Computed values

At the DFT-PBE level, a (110)-oriented zinc-blende TaC surface (11.9 Å film) shows a density of states within about 0.2 eV of the Fermi level of 0.382 states/eV per atom. According to DFT-PBE, Ta₃B₄ (tantalum boride) (Immm, orthorhombic) (remark: doubtful: it includes the strain energy of another functional's geometry) has an energy of formation of -0.8 eV per atom. At the MS2 level, the (11-20) surface of In2PAs (R-3m) (3.9 Å film) shows a work function of 4.6 eV. According to DFT-PBEsol, intermetallic Pt₃In₂ (P6₃/mmc, hexagonal) has a density of states within about 0.4 eV of the Fermi level of 0.207 states/eV per atom. According to DFT-PBEsol, B substituting for Zn (site 2 of 2) in MgCdZn2O4 (Pm) (1 in 8) has a lattice constant a of 5.337 Å, a lattice constant b of 3.253 Å, a lattice constant c of 5.686 Å, a mean distance from the doped site to its 4 nearest neighbours of 1.524 Å and a change in volume per atom of -3.453 %. At the DFT-r2SCAN level, the (100) surface plane of TaW₂Si₆ (tantalum tungsten silicide) (C2/m, monoclinic) (15.8 Å film) shows a density of states within about 0.2 eV of the Fermi level of 0.390 states/eV per atom. At the DFT-PBE level, the (100) surface plane of SrCaSi (strontium calcium silicide) (Pnma, orthorhombic) (8.1 Å film) shows a calculated band gap of 0.2 eV. According to PBE+D3(BJ), an atomically thin sheet of InS (indium sulfide) (P6₃/mmc, hexagonal) (2 layers) has an ionization potential of 6.1 eV. At the TPSS level, a (101̄0)-oriented wurtzite InN surface (12.3 Å film) (remark: doubtful: it includes the strain energy of another functional's geometry) shows a surface energy of 1.3 J/m². At the revPBE level, a (010)-oriented Ga₃As₂Sb surface (Imm2, orthorhombic) (6.2 Å film) (remark: doubtful: it includes the strain energy of another functional's geometry) shows a surface energy of 0.5 J/m². According to MACE-MPA-0 (machine-learned potential), the (101) surface of Ni2TlS2 (I4/mmm) (7.1 Å film) has a surface energy of 0.1 J/m². At the r2SCAN0 level, cubic KTaO₃ shows a calculated widest gap near the Fermi level of 4.551 eV and a calculated gap between filled and empty levels of 4.551 eV. Experimentally, it has a band gap of 3.62 eV (cubic perovskite, 286 K, second of two analyses of same data, Faraday effect).